Calculated properties

orthorhombic Mg4La2NdPd4 (space group Immm, orthorhombic) (with the lattice vectors of Mg4La2NdAg4) was studied in DFT (PBEsol), where its mean distance to the nearest neighbour equals 2.921 Å and its mean distance from the Pd site to its 9 nearest neighbours equals 3.042 Å.
Cr8InGa (space group P4/m) (+4.5% shear strain between [110] and [001]) was studied in DFT (PBEsol), where its mean distance to the nearest neighbour equals 2.403 Å, its shortest distance from In to its first shell of neighbours equals 2.634 Å and its longest distance from In to its first shell of neighbours equals 2.931 Å.
Within hybrid DFT (HSE06), orthorhombic aluminum arsenate (space group Cmcm, orthorhombic) (with the lattice vectors of AlNbO4) is found to have a mean distance to the nearest neighbour of 1.738 Å and a mean distance from the As site to its 4 nearest neighbours of 1.724 Å.
rhombohedral CAl4Br6O (space group R3m, rhombohedral) (with the lattice vectors of CAl4Cl6O) was studied in rVV10, where its mean distance to the nearest neighbour equals 2.084 Å and its mean distance from the Br site to its first shell of neighbours equals 2.313 Å.
Within r2SCAN+D3(BJ), monoclinic TaW2S6 (space group Cm, monoclinic) (uniaxial [010] strain of +1.6%, laterally clamped) is found to have a mean distance to the nearest neighbour of 2.414 Å, a shortest distance from Ta to its first shell of neighbours of 2.445 Å and a longest distance from Ta to its first shell of neighbours of 2.467 Å.
Within DFT (r2SCAN), trigonal Cu6Hf2TaAs6 (space group P-31m, trigonal) ((11-20) in-plane biaxial strain of +3%, no out-of-plane cell relaxation) is found to have a mean distance to the nearest neighbour of 2.503 Å, a shortest distance from As to its first shell of neighbours of 2.441 Å and a longest distance from As to its first shell of neighbours of 2.792 Å.
Within DFT (PBEsol), orthorhombic MoRu2B4 (space group Immm, orthorhombic) (with the lattice vectors of MoFe2B4) is found to have a mean distance to the nearest neighbour of 1.918 Å and a mean distance from the Ru site to its 7 nearest neighbours of 2.144 Å.
tetragonal MgLi2GeS4 (space group I-42m, tetragonal) (with the lattice vectors of MgLi2SnS4) was studied in DFT (PBEsol), where its mean distance to the nearest neighbour equals 2.333 Å and its mean distance from the Ge site to its 4 nearest neighbours equals 2.246 Å.
Within DFT (r2SCAN), orthorhombic Ta2Mn3Al (space group Cmmm, orthorhombic) (with the lattice vectors of V2Mn3Al) is found to have a mean distance to the nearest neighbour of 2.588 Å and a mean distance from the Ta site to its 8 nearest neighbours of 2.611 Å.
Within DFT (r2SCAN), PtRhNiAl3 (space group P4mm) (+2.4% uniaxial strain along [110], other dimensions held) is found to have a mean distance to the nearest neighbour of 2.545 Å, a shortest distance from Pt to its first shell of neighbours of 2.638 Å and a longest distance from Pt to its first shell of neighbours of 3.128 Å.
rhombohedral KBiSn2O6 (space group R3, rhombohedral) (with the lattice vectors of KBiTi2O6) was studied in hybrid DFT (HSE06), where its mean distance to the nearest neighbour equals 2.075 Å and its mean distance from the Sn site to its first shell of neighbours equals 2.003 Å.
Mg2Sc2Hf (space group I4/mmm) (on the lattice of Mg2Sc2Ti) was studied in DFT (r2SCAN), where its mean distance to the nearest neighbour equals 3.081 Å and its mean distance from the Hf site to its 12 nearest neighbours equals 3.147 Å.
Within DFT (r2SCAN), monoclinic ZrW2NbC4 (space group C2/m, monoclinic) (remark: doubtful: the cells may differ in a second way, such as a distortion that only some of them made, so their differences needn't come from the stated change) is found to have a mean distance to the nearest neighbour of 2.179 Å, a lattice constant a of 10.43 Å, a lattice constant b of 3.149 Å, a lattice constant c of 5.528 Å, a β of the conventional cell of 99.48 ° and a mean distance from the Nb site to its 6 nearest neighbours of 2.244 Å.
Within hybrid DFT (HSE06), γ-tungsten(VI) oxide (+3% shear, axes [010] and [001]) is found to have a mean distance to the nearest neighbour of 1.777 Å, a shortest distance from O to its first shell of neighbours of 1.760 Å and a longest distance from O to its first shell of neighbours of 1.971 Å.
Within DFT (r2SCAN), rhombohedral In3Ga2As2Sb3 (space group R3m, rhombohedral) (with the lattice vectors of In3Al2As2Sb3) is found to have a mean distance to the nearest neighbour of 2.660 Å and a mean distance from the Ga site to its 4 nearest neighbours of 2.630 Å.
Within DFT (r2SCAN), β-PbO2 (space group P42/mnm) (+1.5% shear strain between [001] and [110]) is found to have a mean distance to the nearest neighbour of 2.170 Å, a shortest distance from O to its first shell of neighbours of 2.170 Å and a longest distance from O to its first shell of neighbours of 2.194 Å.
Within DFT (PBEsol), tetragonal NbMo2CrN2 (space group P4mm, tetragonal) ((001) in-plane biaxial strain of +3%, no out-of-plane cell relaxation) is found to have a mean distance to the nearest neighbour of 2.078 Å, a shortest distance from N to its first shell of neighbours of 1.996 Å and a longest distance from N to its first shell of neighbours of 2.217 Å.
Within DFT (r2SCAN), rhombohedral Pt2Cu3Ga2 (space group R3m, rhombohedral) (uniaxial [0001] strain of +3%, laterally clamped) is found to have a mean distance to the nearest neighbour of 2.645 Å, a shortest distance from Ga to its first shell of neighbours of 2.618 Å and a longest distance from Ga to its first shell of neighbours of 2.785 Å.
Within DFT (PBEsol), tetragonal ZrMn2Cu3 (space group P4/mmm, tetragonal) (with the lattice vectors of ZrMn2Zn3) is found to have a mean distance to the nearest neighbour of 2.625 Å and a mean distance from the Cu site to its first shell of neighbours of 2.803 Å.
Within DFT (PBEsol), rhombohedral Fe3SnGe (space group R-3m, rhombohedral) (120-degree spin ordering) is found to have a mean distance to the nearest neighbour of 2.508 Å.
cubic IrPb2 (space group Fm-3m, cubic) (with the lattice vectors of IrSn2) was studied in DFT (r2SCAN), where its mean distance to the nearest neighbour equals 2.756 Å and its mean distance from the Pb site to its 4 nearest neighbours equals 2.756 Å.
Within DFT (r2SCAN), Ni2MoGe2Si4 (space group C222) (on the lattice of Ti2MoGe2Si4) is found to have a mean distance to the nearest neighbour of 2.408 Å and a mean distance from the Ni site to its 10 nearest neighbours of 2.678 Å.
Within DFT (PBEsol), CdSc2SnO6 (space group R3) (on the lattice of MgSc2SnO6) is found to have a mean distance to the nearest neighbour of 2.026 Å and a mean distance from the Cd site to its 6 nearest neighbours of 2.289 Å.
monoclinic TiSnPt2S8 (space group C2/m, monoclinic) (uniaxial [001] strain of +1.6%, laterally clamped) was studied in DFT (r2SCAN), where its mean distance to the nearest neighbour equals 2.419 Å, its shortest distance from Pt to its first shell of neighbours equals 2.391 Å and its longest distance from Pt to its first shell of neighbours equals 2.412 Å.
orthorhombic Fe4Ag3Pt2 (space group Imm2, orthorhombic) (with the lattice vectors of Fe4Ni3Pt2) was studied in DFT (PBEsol), where its mean distance to the nearest neighbour equals 2.434 Å and its mean distance from the Ag site to its 12 nearest neighbours equals 2.607 Å.
tetragonal In2BiAs (space group P-4m2, tetragonal) (with the lattice vectors of In2BiSb) was studied in DFT (r2SCAN), where its mean distance to the nearest neighbour equals 2.843 Å and its mean distance from the As site to its 4 nearest neighbours equals 2.800 Å.
cubic Y2CdS4 (space group Fd-3m, cubic) (with the lattice vectors of Sc2CdS4) was studied in DFT (r2SCAN), where its mean distance to the nearest neighbour equals 2.494 Å and its mean distance from the Y site to its 6 nearest neighbours equals 2.640 Å.
A sheet of TiS2 was studied in DFT (r2SCAN), where its mean distance to the nearest neighbour equals 2.424 Å, its height between the outermost atoms equals 2.805 Å, its lattice constant a equals 3.425 Å and its mean distance from the Ti site to its 6 nearest neighbours equals 2.424 Å.
Within DFT (r2SCAN), tetragonal SnCd4S2Te3 (space group I4mm, tetragonal) (with the lattice vectors of SnGe4S2Te3) is found to have a mean distance to the nearest neighbour of 2.771 Å and a mean distance from the Cd site to its first shell of neighbours of 2.990 Å.
Within hybrid DFT (HSE06), orthorhombic SrMg2O3 (space group Immm, orthorhombic) (with the lattice vectors of BaMg2O3) is found to have a mean distance to the nearest neighbour of 2.160 Å and a mean distance from the Sr site to its 8 nearest neighbours of 2.792 Å.
Within DFT (r2SCAN), monoclinic Ir2NiCu2Al5 (space group Cm, monoclinic) (with the lattice vectors of Co2NiCu2Al5) is found to have a mean distance to the nearest neighbour of 2.383 Å and a mean distance from the Ir site to its first shell of neighbours of 2.579 Å.
Within DFT (PBEsol), triclinic GaBiSe2 (space group P-1, triclinic) (with the lattice vectors of GaBiS2) is found to have a mean distance to the nearest neighbour of 2.527 Å and a mean distance from the Se site to its 4 nearest neighbours of 2.533 Å.